According to HSE06, N replacing O in beta-hafnium molybdate (site 8f at 0.13 0.46 0.66) has a transition level above valence band (+3/+2) of 1.52 eV and a transition level below conduction band (+3/+2) of 2.86 eV.

At the HSE06 level, the Te vacancy in Mg₂TeSe [#8] (site 2a at 0.67 0 0.53) shows a transition level above valence band (+2/0) of 1.60 eV, a transition level below conduction band (+2/0) of 1.41 eV, a transition level above valence band (0/-1) of 2.93 eV and a transition level below conduction band (0/-1) of 0.09 eV.

According to r²SCAN with HSE06 band edges, Ca replacing Cu in chalcopyrite-type CuPN₂ has a transition level above valence band (+1/0) of 3.23 eV and a transition level below conduction band (+1/0) of 0.05 eV.

At the r²SCAN+rVV10 with HSE06 band edges level, P replacing S in 2H-tungsten disulfide shows a transition level above valence band (0/-1) of 0.10 eV and a transition level below conduction band (0/-1) of 1.56 eV.

At the r²SCAN+rVV10 with HSE06 band edges level, Ge replacing As in Rb₂AgAs₃Se₆ [#14] (site 4e at 0.34 0.54 0.37) shows a transition level above valence band (0/-1) of 0.85 eV and a transition level below conduction band (0/-1) of 1.29 eV.

According to r²SCAN+rVV10 with HSE06 band edges, Pr replacing Ba in perovskite barium zirconium sulfide [#62] (remark: 4f levels left out) has a transition level above valence band (+1/0) of 1.81 eV and a transition level below conduction band (+1/0) of 0.00 eV.

According to r²SCAN+rVV10 with HSE06 band edges, Se on Cl's site in ICl3 [P21/c] (site 4e at 0.29 0.08 0.32) has a transition level above valence band (+1/0) of 0.96 eV, a transition level below conduction band (+1/0) of 1.93 eV, a transition level above valence band (0/-1) of 1.66 eV and a transition level below conduction band (0/-1) of 1.23 eV.

At the HSE06 level, the C vacancy in calcium oxalate (CaC₂O₄) [#53] (site 4h at 0 0.43 0.93) shows a transition level above valence band (+2/+1) of 0.01 eV, a transition level below conduction band (+2/+1) of 4.92 eV, a transition level above valence band (+1/0) of 1.17 eV, a transition level below conduction band (+1/0) of 3.76 eV, a transition level above valence band (0/-1) of 4.11 eV and a transition level below conduction band (0/-1) of 0.82 eV.

According to DD-RSH-CAM, C replacing O in La₂O₂(O₂) [#12] (site 4i at 0.43 0 0.57) has a transition level above valence band (+2/+1) of 2.40 eV, a transition level below conduction band (+2/+1) of 4.26 eV, a transition level above valence band (+1/0) of 3.47 eV, a transition level below conduction band (+1/0) of 3.19 eV, a transition level above valence band (0/-1) of 4.75 eV and a transition level below conduction band (0/-1) of 1.92 eV.

At the HSE06 level, Si replacing Ga in CdGa₄P₄S [#160] (site 3a at 0 0 0.4) shows a transition level above valence band (+1/0) of 2.34 eV and a transition level below conduction band (+1/0) of 0.02 eV.

At the HSE06 level, Ni replacing Cd in HgCdO₂ [#166] shows a transition level above valence band (+1/0) of 0.45 eV and a transition level below conduction band (+1/0) of 1.46 eV.

At the HSE06 level, Al on Zn's site next to Al on Zn's site in zinc-blende ZnS [F-43m] shows a transition level above valence band (+2/0) of 3.02 eV and a transition level below conduction band (+2/0) of 0.36 eV.